Simulation summary

Within PBEsol on HSE06 geometries, the oxygen–germanium complex (O_N–Ge_Al) in wurtzite aluminium nitride (charge -1, spin 1/2, about C1 symmetry, nucleus: Al with 1 O at 1.84 Å and 3 N at 1.90 to 1.96 Å, 2.77 Å from the atom with the most spin) (remark: this charge is never the stable one; the isotropic part lacks core polarization) is found to have a ²⁷Al Fermi contact coupling A_iso of 68.5 MHz and an axial part b of the aluminum-27 hyperfine interaction (A∥ = A_iso + 2b) of 9.96 MHz.